First-principles data

rhombohedral Co2InAsO6 (No. 146)
functional: r2SCAN
net magnetic moment μ: 0.00 μ_B/atom